{"formula": "isolated Rh adatom at the A step of stepped Pd(111) (square microfacet)", "xc": "DFT (PBEsol)", "remark": "the same calculation in r2SCAN+rVV10 missed its lab check on barriers; the adatom is metastable, as it's lower once it enters or rearranges the surface", "Ed on the upper terrace (hop mechanism) [eV]": 0.081, "activation energy for adatom hopping along the foot of the step [eV]": 0.688, "step-descent barrier by hopping, from the upper step edge [eV]": 0.771, "ESB for a descending hop (descent transition state relative to terrace transition state) [eV]": 0.656, "Ea for step descent by exchange (initial state at the upper step edge) [eV]": 0.136, "ESB for descent by exchange (descent transition state relative to terrace transition state) [eV]": 0.021}
{"formula": "a single Mn adatom at a B step (with a triangular microfacet) of Os(0001)", "xc": "DFT (PBEsol)", "remark": "the same calculation in r2SCAN+rVV10 missed its lab check on barriers", "Ed on the upper terrace (hop mechanism) [eV]": 0.259, "activation energy for adatom hopping along the foot of the step [eV]": 0.373, "step-descent barrier by hopping, from the upper step edge [eV]": 0.564, "ESB for a descending hop (descent transition state relative to terrace transition state) [eV]": 0.403}
{"formula": "isolated Hf adatom at the B-type step (triangular microfacet) on Ir(111)", "xc": "r2SCAN+rVV10", "remark": "this method missed its lab check on barriers; the program warned about an electronic state", "Ed on the upper terrace (hop mechanism) [eV]": 0.432, "activation energy for adatom hopping along the foot of the step [eV]": 0.680, "step-descent barrier by hopping, from the upper step edge [eV]": 0.951, "ESB for a descending hop (descent transition state relative to terrace transition state) [eV]": 0.653, "Ea for step descent by exchange (initial state at the upper step edge) [eV]": 0.666, "ESB for descent by exchange (descent transition state relative to terrace transition state) [eV]": 0.368}
{"formula": "single palladium adatom at a close-packed step of Au(100)", "xc": "RPBE", "remark": "the same calculation in r2SCAN+rVV10 missed its lab check on barriers", "Ed on the upper terrace (hop mechanism) [eV]": 0.759, "activation energy for adatom hopping along the foot of the step [eV]": 0.421, "step-descent barrier by hopping, from the upper step edge [eV]": 0.898, "ESB for a descending hop (descent transition state relative to terrace transition state) [eV]": 0.084, "Ea for step descent by exchange (initial state at the upper step edge) [eV]": 0.386, "ESB for descent by exchange (descent transition state relative to terrace transition state) [eV]": -0.429}